DFT results

At the DFT-PBE level, the (11-20) surface of CuPt-ordered InGaP2 [R3m] (4.0 Å film) (remark: doubtful: it includes the strain energy of another functional's geometry) shows an E_surf of 0.49 J/m².